Relaxed structures from a DFT study of an adatom of Ni on free-standing monolayer PdS2 (pentagonal)

They can include metastable forms and reference structures, such as a clean host or a free molecule. Learned potentials proposed many of the starting structures, and made any amorphous part.

A slab (NiPd24S48, charge +2), relaxed in r2SCAN+rVV10:
73
Lattice="16.2222 11.0517 0 -16.2222 11.0517 0 0 0 17" pbc="T T F"
S 13.463 9.523 7.463
S -1.134 1.311 7.622
S -1.115 17.648 7.629
S -2.706 4.06 7.741
S 9.639 12.305 7.749
S 2.7 15.002 7.757
S 8.072 15.073 7.787
S 4.329 17.816 7.77
S -6.546 6.809 7.854
S -1.112 6.782 7.917
S -13.497 9.58 7.852
S 4.288 12.242 7.866
S -1.145 12.25 7.933
S -2.732 9.533 7.969
S 2.692 9.475 7.983
S 8.089 9.484 7.992
S -8.141 9.568 7.997
S -2.776 15.01 7.974
Pd -0.512 19.835 7.994
S 2.677 3.967 8.12
S 4.279 6.732 8.117
S 9.7 6.76 8.112
S -6.55 12.317 8.142
Pd 12.902 11.741 8.178
S -11.988 12.299 8.159
S -8.14 15.042 8.185
Pd 4.839 14.419 8.443
Pd 10.228 14.464 8.383
Pd 2.168 17.172 8.355
Pd -0.595 3.396 8.478
Pd -8.689 6.158 8.489
Pd -3.284 6.169 8.486
Pd -11.388 8.899 8.548
Pd 2.136 11.654 8.54
Pd 7.539 11.675 8.52
Pd -0.578 14.414 8.5
Pd -5.99 8.926 8.616
Pd -0.575 8.918 8.611
Pd 10.268 8.956 8.616
Pd -3.23 17.205 8.552
Pd 2.107 6.13 8.707
Pd 4.841 8.905 8.677
Pd -14.156 11.655 8.695
Pd -3.282 11.671 8.658
Pd 4.812 3.375 8.829
Pd 7.546 6.15 8.787
Pd -8.707 11.685 8.755
Pd -5.971 14.454 8.801
S 15.968 10.935 8.901
S 1.544 19.306 8.936
S -3.829 2.804 8.974
S 10.816 11.157 9.038
S 0.021 16.577 9.007
S -3.715 19.448 9.015
S -5.441 5.54 9.098
S 1.593 13.829 9.102
S 6.991 13.845 9.102
S 5.377 16.577 9.088
S -0.078 5.529 9.242
S -9.249 8.279 9.223
S -3.838 8.284 9.229
S -0.008 11.073 9.241
S 5.392 11.086 9.214
S 1.479 2.751 9.345
S 1.561 8.3 9.301
S -3.802 13.82 9.347
S 5.389 5.54 9.425
S 6.996 8.33 9.361
S -10.86 11.008 9.353
S -5.416 11.047 9.365
S -5.347 16.633 9.375
Ni 14.083 9.864 9.537
S -9.251 13.819 9.475

A slab (NiPd24S48, charge +2), relaxed in r2SCAN+rVV10:
73
Lattice="16.2222 11.0517 0 -16.2222 11.0517 0 0 0 17" pbc="T T F"
S -1.483 1.491 6.892
S -2.828 4.082 7.478
S -6.578 6.789 7.732
S -1.154 6.793 7.661
S 2.644 3.934 7.818
S 4.257 6.731 7.818
S -8.163 9.538 7.848
S 2.683 9.502 7.803
S 8.103 9.5 7.847
S -2.737 9.558 7.768
S 4.28 12.275 7.849
S 9.681 12.286 7.774
S 8.05 15.049 7.796
S 9.7 6.774 7.875
S -6.555 12.304 7.854
S -1.124 12.306 7.851
S 2.683 15.031 7.923
S -8.136 15.054 7.854
S -2.706 15.08 7.91
S 13.659 9.543 7.952
S -12.015 12.234 7.963
S 4.282 17.784 7.986
Pd -0.692 3.338 8.101
S -13.568 9.435 8.124
S -1.059 17.87 8.1
Pd -3.302 6.189 8.294
Pd 12.986 11.733 8.277
Pd 10.228 14.46 8.333
Pd 2.084 6.105 8.412
Pd -5.996 8.93 8.423
Pd -0.586 8.908 8.39
Ni -0.576 0.618 8.503
Pd 4.792 3.352 8.508
Pd -8.689 6.145 8.48
Pd 7.533 6.146 8.494
Pd 4.827 8.889 8.471
Pd 10.276 8.939 8.485
Pd 2.128 11.646 8.488
Pd -8.706 11.686 8.51
Pd -3.282 11.696 8.471
Pd 7.552 11.656 8.466
Pd 4.84 14.413 8.538
Pd -5.983 14.453 8.506
Pd -11.383 8.883 8.639
Pd -0.57 14.434 8.572
Pd -3.24 17.238 8.572
Pd -14.142 11.609 8.713
Pd 2.147 17.153 8.674
S -3.811 2.857 8.857
S -0.098 5.475 8.883
Pd -0.465 20.005 8.89
S 1.404 2.746 9.041
S -5.439 5.561 8.98
S -3.839 8.313 9.036
S 10.859 11.11 9.032
S 5.366 5.518 9.114
S 1.549 8.266 9.06
S 6.978 8.291 9.131
S -0.031 11.038 9.105
S 5.398 11.041 9.115
S -5.434 11.067 9.115
S -9.256 13.841 9.139
S 7.006 13.807 9.117
S -9.203 8.291 9.167
S -10.832 11.052 9.208
S -3.837 13.837 9.164
S 1.582 13.784 9.191
S -5.413 16.609 9.166
S 5.423 16.553 9.229
S -3.801 19.406 9.177
S 0 16.545 9.31
S 1.675 19.257 9.5
S 0.335 21.844 10.108

A slab (NiPd24S48, net moment 2 μB), relaxed in r2SCAN+rVV10:
73
Lattice="16.2222 11.0517 0 -16.2222 11.0517 0 0 0 17" pbc="T T F"
S -1.466 1.463 6.824
S -2.815 4.103 7.428
S -1.147 6.801 7.629
S -6.585 6.791 7.736
S 2.647 3.931 7.805
S 4.257 6.733 7.822
S -8.166 9.535 7.849
S 2.686 9.505 7.82
S 8.112 9.509 7.846
S -2.736 9.566 7.759
S -6.56 12.309 7.85
S 9.681 12.276 7.767
S 8.044 15.047 7.796
S 9.698 6.778 7.881
S -12.019 12.226 7.931
S -1.123 12.308 7.861
S 4.276 12.276 7.881
S -8.138 15.05 7.855
S -2.693 15.091 7.935
Pd -0.685 3.383 8.024
S 13.694 9.541 7.986
S 2.683 15.03 7.961
S 4.266 17.792 8.033
S -1.052 17.861 8.111
S -13.573 9.444 8.216
Pd 12.964 11.727 8.213
Pd -3.3 6.194 8.263
Pd 10.226 14.457 8.317
Pd 2.084 6.103 8.395
Pd -5.997 8.93 8.42
Pd -0.59 8.912 8.388
Ni -0.578 0.618 8.501
Pd 4.785 3.35 8.507
Pd -8.689 6.145 8.493
Pd 7.533 6.145 8.496
Pd 4.83 8.888 8.476
Pd 10.281 8.941 8.487
Pd 2.126 11.645 8.516
Pd -8.706 11.683 8.513
Pd -3.282 11.698 8.469
Pd 7.55 11.659 8.476
Pd -5.986 14.455 8.512
Pd -0.566 14.43 8.599
Pd 4.841 14.413 8.566
Pd -3.24 17.239 8.597
Pd -11.381 8.885 8.674
Pd 2.144 17.148 8.728
S -3.805 2.847 8.78
Pd -14.119 11.616 8.785
S -0.103 5.483 8.883
S 1.373 2.75 9.011
S -5.422 5.551 8.956
S -3.839 8.313 9.026
Pd -0.47 19.959 8.972
S 5.369 5.513 9.111
S 1.537 8.252 9.054
S 6.982 8.293 9.135
S -0.033 11.034 9.125
S 5.404 11.034 9.138
S -5.431 11.067 9.105
S 10.862 11.117 9.063
S -9.267 13.833 9.145
S 7.01 13.808 9.139
S -9.199 8.295 9.191
S -10.836 11.066 9.225
S -3.842 13.837 9.167
S 1.58 13.775 9.227
S -5.412 16.608 9.169
S -3.803 19.411 9.19
S 5.43 16.551 9.252
S -0.008 16.54 9.362
S 1.659 19.237 9.567
S 0.313 21.877 10.176

A slab (NiPd24S48), relaxed in r2SCAN+rVV10:
73
Lattice="16.2222 11.0517 0 -16.2222 11.0517 0 0 0 17" pbc="T T F"
S -2.783 4.035 7.119
S -1.133 6.802 7.18
S -2.747 9.569 7.217
S -6.585 6.789 7.256
S 2.711 9.507 7.284
S -1.147 12.323 7.302
S 4.295 12.281 7.335
S 8.065 15.037 7.323
S 4.273 6.719 7.45
S -8.182 9.545 7.421
S -6.582 12.314 7.427
S 9.707 12.261 7.411
S 2.688 15.043 7.403
S -1.151 1.263 7.461
S 8.123 9.497 7.463
S -8.159 15.053 7.534
S -2.726 15.103 7.506
S 2.639 3.95 7.62
S 9.694 6.764 7.561
S 4.261 17.819 7.574
S -12.047 12.239 7.733
S -1.092 17.845 7.737
Pd -3.297 6.185 7.799
Pd -0.655 3.495 7.893
Pd -6.002 8.929 7.94
Pd -0.596 8.942 7.852
S -13.59 9.471 7.942
S 13.658 9.523 7.87
Pd 2.135 11.656 7.939
Pd 10.229 14.456 7.935
Pd -8.686 6.138 8.013
Pd 4.833 8.897 8.028
Pd -3.29 11.692 7.96
Pd 7.548 11.661 8.037
Pd 4.84 14.418 8.033
Pd 2.095 6.151 8.05
Pd -8.708 11.678 8.149
Pd -5.997 14.441 8.135
Pd -0.576 14.422 8.08
Pd 7.526 6.152 8.17
Pd 10.263 8.922 8.192
Pd 12.97 11.722 8.169
Pd 4.787 3.363 8.263
Pd -11.384 8.883 8.306
Pd 2.15 17.127 8.255
Pd -3.268 17.214 8.276
S -3.826 2.87 8.532
S -5.425 5.574 8.503
S -3.832 8.317 8.504
S -0.104 5.631 8.584
S 1.537 8.329 8.559
S -5.424 11.055 8.638
S -0.031 11.064 8.552
S 5.384 11.058 8.646
S -9.191 8.272 8.75
Pd -14.084 11.592 8.651
S -3.838 13.808 8.725
S 1.585 13.773 8.653
S 6.996 13.816 8.653
Pd -0.495 19.864 8.711
S 5.366 5.543 8.799
S 6.966 8.317 8.759
S 10.8 11.106 8.786
S -9.255 13.823 8.837
S 5.427 16.543 8.754
S -5.434 16.574 8.846
S -10.803 11.042 8.933
S 0.003 16.491 8.902
S 1.406 2.805 8.985
S -3.859 19.354 8.98
S 1.67 19.154 9.207
Ni -0.302 1.484 9.316
S 0.221 21.722 9.881

A slab (NiPd24S48, charge +1, net moment 1 μB), relaxed in r2SCAN+rVV10:
73
Lattice="16.2222 11.0517 0 -16.2222 11.0517 0 0 0 17" pbc="T T F"
S 13.449 9.507 7.431
S -1.126 1.296 7.586
S -1.139 17.673 7.567
S -2.698 4.055 7.67
S 9.637 12.292 7.691
S 2.699 15.009 7.687
S 8.067 15.066 7.71
S 4.319 17.82 7.709
S -6.551 6.809 7.777
S -13.496 9.581 7.804
S 4.287 12.241 7.801
S -1.109 6.782 7.857
S -2.727 9.533 7.896
S 2.698 9.481 7.925
S 8.094 9.48 7.948
S -8.139 9.567 7.932
S -1.149 12.256 7.866
S -2.776 15.015 7.896
Pd -0.532 19.855 7.985
S 2.687 3.975 8.064
S 4.284 6.732 8.055
S 9.697 6.751 8.075
Pd 12.911 11.729 8.137
S -11.984 12.297 8.094
S -6.554 12.317 8.077
S -8.136 15.044 8.139
Pd 10.225 14.458 8.305
Pd 2.157 17.176 8.282
Pd -0.592 3.393 8.425
Pd -8.691 6.155 8.414
Pd -3.281 6.165 8.414
Pd -0.58 14.419 8.426
Pd 4.836 14.421 8.377
Pd -11.389 8.9 8.495
Pd -5.988 8.924 8.541
Pd -0.574 8.919 8.549
Pd 2.136 11.659 8.477
Pd 7.534 11.673 8.459
Pd -3.237 17.201 8.509
Pd 2.112 6.135 8.65
Pd 4.842 8.907 8.621
Pd 10.267 8.947 8.568
Pd -14.149 11.662 8.626
Pd -3.282 11.67 8.59
Pd 7.545 6.15 8.748
Pd -8.706 11.681 8.694
Pd -5.969 14.451 8.743
Pd 4.817 3.378 8.769
S -3.836 2.799 8.896
S 16.01 10.95 8.886
S 0.008 16.588 8.94
S 1.533 19.305 8.883
S -5.439 5.533 9.012
S 10.822 11.146 8.982
S 1.586 13.836 9.028
S 6.987 13.844 9.035
S 5.376 16.577 9.022
S -3.725 19.439 9.018
S -0.072 5.528 9.182
S -9.249 8.273 9.155
S -3.838 8.282 9.157
S 1.561 8.304 9.239
S -0.008 11.077 9.173
S 5.391 11.091 9.163
S 1.485 2.754 9.28
S 6.991 8.329 9.313
S -10.856 11.008 9.305
S -5.414 11.043 9.291
S -3.797 13.823 9.285
S -5.348 16.62 9.341
S 5.387 5.543 9.386
S -9.253 13.813 9.42
Ni 14.071 9.892 9.569

A slab (NiPd24S48, charge +1, net moment 1 μB), relaxed in r2SCAN+rVV10:
73
Lattice="16.2222 11.0517 0 -16.2222 11.0517 0 0 0 17" pbc="T T F"
S -2.794 4.041 7.132
S -1.142 6.806 7.187
S -2.748 9.57 7.231
S -6.581 6.79 7.263
S 2.71 9.502 7.302
S -1.147 12.318 7.317
S 8.069 15.036 7.341
S -1.177 1.275 7.389
S -8.178 9.555 7.434
S 4.296 12.278 7.352
S 9.714 12.262 7.439
S 2.685 15.034 7.4
S 4.272 6.72 7.47
S 8.124 9.497 7.497
S -6.583 12.314 7.45
S -2.73 15.097 7.524
S 2.646 3.952 7.617
S 9.694 6.769 7.591
S -8.162 15.057 7.556
S 4.266 17.819 7.564
Pd -3.302 6.189 7.815
S -12.05 12.238 7.785
S -1.088 17.835 7.76
Pd -0.659 3.493 7.88
Pd -0.596 8.941 7.868
S 13.658 9.521 7.917
Pd -8.686 6.139 8.016
Pd -6.002 8.93 7.952
S -13.594 9.477 7.958
Pd -3.29 11.692 7.98
Pd 2.136 11.652 7.953
Pd 4.839 14.418 8.038
Pd 10.231 14.459 7.961
Pd 2.09 6.15 8.061
Pd 4.833 8.898 8.054
Pd 7.553 11.661 8.065
Pd -0.576 14.417 8.094
Pd 7.525 6.154 8.196
Pd 10.264 8.927 8.229
Pd -8.711 11.683 8.171
Pd 12.983 11.727 8.202
Pd -5.999 14.442 8.154
Pd 2.155 17.123 8.247
Pd 4.787 3.362 8.288
Pd -11.387 8.885 8.307
Pd -3.266 17.211 8.294
S -5.432 5.582 8.525
S -3.831 8.322 8.521
S -3.822 2.878 8.555
S -0.118 5.632 8.585
S 1.537 8.327 8.579
S -0.032 11.062 8.569
S -9.195 8.273 8.741
S -5.426 11.055 8.66
S 5.384 11.06 8.662
Pd -14.119 11.607 8.666
S -3.839 13.807 8.745
S 1.588 13.771 8.663
S 6.995 13.819 8.664
S 5.423 16.546 8.748
Pd -0.487 19.852 8.734
S 5.364 5.543 8.818
S 6.966 8.317 8.789
S 10.807 11.113 8.818
S -9.251 13.83 8.863
S 0.012 16.48 8.912
S -5.434 16.574 8.87
S 1.414 2.838 8.972
S -10.801 11.033 8.956
S -3.857 19.345 9.006
Ni -0.315 1.452 9.248
S 1.685 19.141 9.216
S 0.221 21.707 9.868

A slab (NiPd24S48, charge +1, net moment 1 μB), relaxed in r2SCAN+rVV10:
73
Lattice="16.2222 11.0517 0 -16.2222 11.0517 0 0 0 17" pbc="T T F"
S -2.761 4.056 7.333
S -1.118 1.255 7.393
S -1.144 6.806 7.429
S -6.566 6.776 7.542
S 2.694 9.522 7.525
S -2.741 9.559 7.516
S 2.668 3.967 7.619
S 4.278 6.744 7.575
S -8.16 9.535 7.635
S 8.097 9.506 7.595
S -6.559 12.294 7.631
S -1.136 12.307 7.587
S 4.284 12.291 7.597
S 9.683 12.284 7.569
S -8.145 15.045 7.645
S 8.077 15.049 7.595
S 9.692 6.76 7.653
S 2.684 15.04 7.669
S -2.718 15.071 7.697
S 13.62 9.485 7.806
S -12.023 12.252 7.771
S 4.271 17.805 7.751
S -13.586 9.481 7.939
S -1.08 17.821 7.851
Pd -0.613 3.45 7.999
Pd -3.291 6.178 8.079
Pd -0.586 8.931 8.134
Pd 12.944 11.682 8.109
Pd 2.11 6.149 8.179
Pd -5.992 8.921 8.21
Pd 4.831 8.902 8.215
Pd -3.286 11.688 8.234
Pd 2.132 11.661 8.216
Pd 7.545 11.663 8.237
Pd 10.24 14.453 8.181
Pd 4.801 3.37 8.32
Pd -8.684 6.145 8.27
Pd 7.53 6.146 8.272
Pd 10.249 8.918 8.274
Pd -8.705 11.682 8.305
Pd -5.993 14.439 8.295
Pd -0.573 14.424 8.328
Pd 4.842 14.425 8.288
Pd -11.393 8.897 8.417
Pd -3.264 17.208 8.385
Pd 2.146 17.155 8.437
Pd -14.139 11.639 8.548
S -3.789 2.813 8.684
S -0.071 5.577 8.74
Pd -0.509 19.912 8.676
S -5.416 5.558 8.799
S -3.826 8.31 8.803
S 1.558 8.304 8.796
S -0.026 11.054 8.847
S 1.469 2.821 8.915
S 5.37 5.538 8.896
S 6.975 8.303 8.896
S 5.391 11.049 8.865
S -5.429 11.059 8.892
S 10.811 11.09 8.872
S -9.254 13.836 8.949
S -3.845 13.82 8.943
S 1.584 13.785 8.937
S 6.999 13.811 8.899
S -9.215 8.293 8.951
S -10.833 11.06 9.012
S -5.434 16.592 8.956
S 5.415 16.561 8.981
S -3.851 19.364 9.009
S -0.001 16.525 9.084
S 1.643 19.244 9.262
Ni -1.194 1.3 9.449
S 0.169 21.905 9.667

A slab (NiPd24S48, charge +1, net moment 3 μB), relaxed in r2SCAN+rVV10:
73
Lattice="16.2222 11.0517 0 -16.2222 11.0517 0 0 0 17" pbc="T T F"
S 13.238 9.62 7.322
S -1.18 1.377 7.669
S -1.061 17.575 7.737
S -2.763 4.08 8.011
S 9.592 12.334 8.071
S -2.735 14.965 8.134
Pd -0.322 19.748 8.06
S 2.708 3.994 8.239
S -1.143 6.797 8.201
S 9.653 6.766 8.181
S -13.461 9.506 8.242
S 8.046 9.514 8.23
S 2.706 15.02 8.221
S -6.557 6.791 8.296
S 4.278 6.756 8.301
S -2.739 9.527 8.311
S 2.685 9.509 8.299
Pd 12.852 11.761 8.302
S -1.132 12.231 8.257
S 4.28 12.267 8.278
S -8.149 15.032 8.318
S 8.056 15.077 8.253
S 4.335 17.793 8.278
S -8.136 9.536 8.384
S -11.949 12.274 8.364
S -6.554 12.291 8.383
Pd -3.229 17.183 8.541
Pd -0.616 3.415 8.603
Pd 10.236 8.948 8.722
Pd -3.294 6.17 8.841
S 16.038 10.974 8.834
Pd -14.136 11.661 8.811
Pd -0.571 14.4 8.814
Pd 10.225 14.456 8.777
Pd 2.154 17.182 8.805
Pd 2.114 6.136 8.895
Pd 7.535 6.146 8.929
Pd -0.579 8.912 8.928
Pd 2.129 11.664 8.928
Pd 7.516 11.678 8.873
Pd 4.839 14.424 8.922
Pd -5.978 14.46 8.935
S -3.723 19.434 8.894
Pd 4.821 3.382 8.984
Pd -8.688 6.157 8.973
Pd -11.358 8.9 8.973
Pd -5.981 8.924 8.995
Pd 4.834 8.908 8.952
Pd -8.701 11.686 9.037
Pd -3.284 11.676 8.956
S 10.816 11.12 9.246
S -3.806 2.77 9.265
S -0.057 16.594 9.289
S 1.477 2.749 9.393
S -0.059 5.509 9.448
Ni 14.196 9.802 9.382
S -5.34 16.653 9.412
S 1.578 19.327 9.425
S -5.424 5.523 9.518
S 1.562 13.832 9.518
S -3.818 13.858 9.546
S 5.387 5.542 9.604
S -3.827 8.291 9.606
S 1.563 8.278 9.574
S 6.993 8.302 9.578
S -0.02 11.058 9.59
S 5.386 11.065 9.591
S 6.99 13.823 9.56
S 5.385 16.57 9.606
S -9.225 8.296 9.678
S -10.856 11.052 9.673
S -5.418 11.074 9.662
S -9.246 13.846 9.657

A slab (NiPd24S48, charge +1, net moment 1 μB), relaxed in r2SCAN+rVV10:
73
Lattice="16.2222 11.0517 0 -16.2222 11.0517 0 0 0 17" pbc="T T F"
S -1.481 1.474 6.841
S -2.824 4.106 7.444
S -1.15 6.803 7.645
S 2.645 3.937 7.804
S 4.256 6.736 7.829
S -6.576 6.787 7.752
S 2.68 9.5 7.823
S -2.735 9.566 7.766
S 9.687 12.275 7.782
S 8.05 15.05 7.815
S 9.701 6.775 7.882
S -8.159 9.539 7.864
S 8.11 9.508 7.86
S -12.022 12.236 7.94
S -6.555 12.305 7.86
S -1.121 12.305 7.861
S 4.274 12.277 7.88
S 2.676 15.023 7.945
S -8.136 15.054 7.864
S -2.695 15.088 7.927
Pd -0.69 3.387 8.029
S 13.695 9.541 8.001
S 4.267 17.794 8.014
S -1.051 17.858 8.107
S -13.579 9.439 8.186
Pd 12.975 11.729 8.246
Pd -3.3 6.196 8.287
Pd 10.228 14.455 8.334
Pd 2.082 6.105 8.406
Pd -5.993 8.929 8.429
Pd -0.589 8.913 8.398
Ni -0.58 0.615 8.5
Pd 4.784 3.353 8.513
Pd -8.689 6.146 8.494
Pd 7.534 6.146 8.5
Pd 4.827 8.889 8.486
Pd 10.283 8.939 8.488
Pd 2.124 11.643 8.513
Pd -8.707 11.685 8.513
Pd -3.28 11.699 8.477
Pd 7.552 11.658 8.483
Pd -5.982 14.454 8.511
Pd -0.567 14.429 8.594
Pd 4.837 14.414 8.56
Pd -3.238 17.237 8.592
Pd -11.384 8.888 8.657
Pd 2.144 17.146 8.704
S -3.8 2.852 8.808
Pd -14.134 11.614 8.75
S -0.106 5.484 8.892
S 1.372 2.75 9.001
S -5.423 5.549 8.976
S -3.832 8.319 9.044
Pd -0.465 19.954 8.97
S 5.366 5.517 9.117
S 1.538 8.255 9.069
S 6.981 8.29 9.135
S -0.034 11.037 9.129
S 5.4 11.038 9.133
S -5.429 11.065 9.112
S 10.865 11.109 9.064
S -9.264 13.835 9.139
S 7.003 13.806 9.127
S -9.205 8.293 9.174
S -10.841 11.066 9.213
S -3.836 13.84 9.17
S 1.58 13.776 9.224
S -5.412 16.607 9.17
S 5.421 16.556 9.236
S -3.8 19.405 9.196
S -0.005 16.537 9.349
S 1.67 19.235 9.552
S 0.327 21.866 10.159

A slab (NiPd24S48, charge +1, net moment 1 μB), relaxed in HSE06:
73
Lattice="16.2796 11.0471 0 -16.2796 11.0471 0 0 0 17" pbc="T T F"
S -2.756 4.02 7.214
S -1.158 6.79 7.197
S 2.731 9.499 7.237
S -2.75 9.553 7.227
S -6.605 6.781 7.289
S -1.165 12.303 7.275
S 4.309 12.271 7.288
S 8.12 15.029 7.34
S 4.283 6.709 7.406
S 8.162 9.488 7.441
S -6.623 12.296 7.449
S 9.744 12.263 7.42
S 2.708 15.034 7.352
S -1.162 1.272 7.474
S 9.719 6.756 7.549
S -8.203 9.543 7.451
S -8.187 15.036 7.535
S -2.74 15.08 7.474
S 4.286 17.814 7.548
S 2.662 3.928 7.586
S -1.107 17.823 7.695
Pd -3.308 6.177 7.835
Pd -0.592 8.933 7.829
S -12.107 12.215 7.809
S 13.682 9.493 7.861
Pd 2.147 11.649 7.874
Pd -3.304 11.681 7.942
Pd -0.623 3.489 7.969
Pd -8.715 6.132 8.006
Pd 2.108 6.148 8.005
Pd -6.023 8.923 7.952
Pd 4.853 8.891 7.966
S -13.629 9.498 7.98
Pd 7.58 11.652 8.003
Pd -0.582 14.408 8.018
Pd 4.858 14.411 7.979
Pd 10.274 14.451 7.962
Pd 7.552 6.147 8.137
Pd -6.023 14.427 8.116
Pd 4.81 3.356 8.248
Pd 10.295 8.91 8.171
Pd -8.746 11.675 8.172
Pd 13.022 11.704 8.172
Pd 2.165 17.119 8.186
Pd -3.282 17.194 8.235
Pd -11.429 8.882 8.308
S -5.443 5.577 8.524
S -3.851 8.317 8.493
S 1.557 8.328 8.494
S -0.016 11.06 8.491
S -3.844 2.851 8.565
S -0.09 5.652 8.572
S -5.437 11.052 8.626
S 5.409 11.051 8.57
S 1.585 13.768 8.568
S 7.007 13.805 8.608
S 5.388 5.543 8.736
S -9.241 8.264 8.728
S 6.983 8.315 8.7
Pd -14.176 11.612 8.737
S -3.858 13.801 8.681
S 5.447 16.532 8.701
Pd -0.511 19.831 8.666
S 10.848 11.093 8.752
S -9.293 13.83 8.829
S 0.018 16.476 8.816
S -5.446 16.562 8.798
S -3.889 19.323 8.948
S 1.489 2.906 8.997
S -10.837 11.027 8.962
S 1.658 19.13 9.148
Ni -0.407 1.469 9.414
S 0.251 21.664 9.803

A slab (NiPd24S48, net moment 2 μB), relaxed in HSE06:
73
Lattice="16.2796 11.0471 0 -16.2796 11.0471 0 0 0 17" pbc="T T F"
S -1.49 1.485 6.825
S -2.81 4.109 7.418
S -1.157 6.8 7.651
S 2.664 3.923 7.826
S 4.266 6.726 7.834
S -6.621 6.794 7.752
S 2.7 9.499 7.828
S 8.144 9.5 7.844
S -2.739 9.561 7.789
S 9.7 12.267 7.755
S 8.07 15.044 7.798
S 9.724 6.77 7.899
S -8.188 9.53 7.893
S -6.589 12.301 7.889
S -1.137 12.299 7.883
S 4.281 12.27 7.888
S -8.161 15.037 7.888
Pd -0.689 3.401 8.009
S 13.736 9.525 7.988
S -12.059 12.214 7.975
S 2.699 15.025 7.982
S -2.701 15.08 7.963
S -1.067 17.846 8.122
S 4.276 17.787 8.083
Pd 12.985 11.723 8.155
Pd -3.313 6.192 8.253
S -13.603 9.442 8.285
Pd 10.254 14.452 8.282
Pd 2.093 6.099 8.392
Pd -6.018 8.926 8.434
Pd -0.592 8.91 8.394
Ni -0.581 0.62 8.501
Pd 4.806 3.346 8.519
Pd -8.721 6.142 8.5
Pd 7.559 6.142 8.497
Pd 4.845 8.883 8.465
Pd 10.312 8.937 8.477
Pd 2.133 11.639 8.51
Pd -8.733 11.679 8.543
Pd -3.294 11.691 8.485
Pd 7.572 11.652 8.454
Pd -6.007 14.447 8.53
Pd -0.57 14.421 8.601
Pd 4.857 14.405 8.564
Pd -3.255 17.231 8.603
S -3.837 2.842 8.713
Pd -11.415 8.879 8.717
Pd 2.152 17.138 8.745
Pd -14.146 11.608 8.844
S -5.437 5.544 8.917
S -0.095 5.485 8.874
S 1.382 2.759 9.009
S -3.86 8.305 9.016
S 1.54 8.251 9.031
S 10.897 11.117 9.023
Pd -0.473 19.93 8.988
S 5.394 5.513 9.096
S 7 8.293 9.107
S -0.024 11.032 9.111
S 5.427 11.03 9.107
S -5.442 11.061 9.109
S 7.027 13.8 9.107
S -9.232 8.287 9.202
S -10.861 11.064 9.244
S -9.305 13.831 9.151
S -3.862 13.832 9.167
S 1.577 13.769 9.207
S 5.459 16.536 9.249
S -5.427 16.605 9.16
S -3.826 19.407 9.17
S -0.005 16.531 9.344
S 1.648 19.222 9.58
S 0.329 21.846 10.175

A slab (NiPd24S48, charge -1, net moment 1 μB), relaxed in r2SCAN+rVV10:
73
Lattice="16.2222 11.0517 0 -16.2222 11.0517 0 0 0 17" pbc="T T F"
S -1.445 1.437 6.849
S -2.865 4.134 7.27
S -1.148 6.829 7.542
S -6.602 6.799 7.706
S -2.747 9.583 7.711
S 4.247 6.713 7.839
S 2.687 9.499 7.797
S -1.123 12.316 7.839
S 9.684 12.261 7.768
S 8.029 15.042 7.78
Pd -0.734 3.471 7.882
S 2.605 3.896 7.879
S 9.695 6.779 7.914
S -8.172 9.53 7.865
S 8.114 9.502 7.867
S -12.006 12.222 7.948
S -6.56 12.316 7.851
S 4.279 12.27 7.881
S -8.143 15.048 7.885
S 2.689 15.024 7.976
S -2.688 15.102 7.954
S 13.737 9.558 8.063
S 4.269 17.781 8.091
S -1.045 17.858 8.146
Pd -3.31 6.212 8.162
Pd 12.974 11.74 8.208
Pd -0.601 8.925 8.329
S -13.555 9.4 8.258
Pd 10.219 14.456 8.269
Pd 2.063 6.09 8.388
Pd -5.997 8.932 8.4
Pd -8.686 6.138 8.501
Pd 7.526 6.14 8.524
Pd 4.821 8.876 8.478
Pd 10.286 8.944 8.511
Pd 2.127 11.637 8.5
Pd -8.699 11.677 8.532
Pd -3.281 11.703 8.45
Pd 7.551 11.653 8.482
Pd -5.986 14.457 8.53
Ni -0.438 0.964 8.614
Pd 4.765 3.338 8.553
Pd -0.562 14.424 8.604
Pd 4.846 14.401 8.581
Pd -3.237 17.243 8.624
S -3.797 2.876 8.674
Pd -11.363 8.867 8.722
S -0.132 5.501 8.815
Pd -14.062 11.571 8.808
Pd 2.148 17.128 8.777
S -5.412 5.55 8.888
S 1.183 2.618 9.016
S 1.513 8.247 9.01
S -3.832 8.315 8.978
S 5.356 5.506 9.14
S -0.037 11.032 9.095
S 5.401 11.024 9.137
S -5.425 11.065 9.091
S 10.875 11.125 9.077
S 7.017 13.802 9.138
Pd -0.449 19.931 9.063
S -9.174 8.285 9.227
S 6.97 8.288 9.15
S -10.821 11.061 9.245
S -9.276 13.824 9.166
S -3.839 13.836 9.173
S 1.581 13.76 9.226
S -5.411 16.609 9.195
S -3.799 19.42 9.215
S 5.444 16.53 9.286
S -0.012 16.522 9.39
S 1.681 19.212 9.633
S 0.31 21.869 10.151
